[PET-OMat-S (machine-learned potential)] RbSnCl₃ (rubidium trichlorostannate) [Amm2, #38] (remark: doubtful: it relaxed to a cell whose proportions differ from the given one's by over 8%; without LO-TO splitting): highest optical phonon frequency at Γ = 198 cm-1